Computed values

At the DFT (r2SCAN) level, Sc10Zr5Ru10Ag9Si (space group I4, tetragonal) shows a magnetic moment of 0.00 μB/atom.
At the DFT (r2SCAN) level, SrBeSi (space group P63/mmc, hexagonal) shows a magnetic moment of 0.00 μB/atom.